{"compound": "L21 SnZrPd2", "method": "revPBE+D3", "formation energy [eV per atom]": -0.78}